Formula & Symmetry & Functional & Incompressibility [GPa] \\
\hline
LaNi2Si3 & P6/mmm & PET-OMat-S (machine-learned potential) & 120 \\
VMoP2 & P3m1 & PET-OMat-S (machine-learned potential) & 185 \\